Computed values

| Compound | Functional | Remark | ΔHr(T = 298 K) [kJ mol⁻¹] |
|---|---|---|---|
| exchange reaction WH(CH3)5(g) + SiH4(g) → WH2(CH3)4(g) + SiH3CH3(g) | CCSD(T)//ωB97X-D3(BJ) | not checked against measurements | -43.3 |
| exchange reaction RuH2Cl2(g) + SiH4(g) → RuH3Cl(g) + SiH3Cl(g) | PW6B95-D3(BJ)//ωB97X-D3(BJ) | not checked against measurements; a species has a lower, rearranged form; a species is a high-lying singlet, not what would really form | 35.1 |